Simulation summary

compound, symmetry, functional, G_VRH [GPa], Hill Young's modulus EH [GPa], Voigt-Reuss-Hill Poisson ratio ν_VRH, longitudinal sound velocity vl (polycrystalline) [km s⁻¹], transverse sound velocity vt of the polycrystalline aggregate [km s⁻¹], Debye characteristic temperature from elastic data [K]
Sr3NiN3, Cmcm, MACE-MPA-0 (machine-learned potential), 28.96, 74.83, 0.292, 4.521, 2.450, 311.3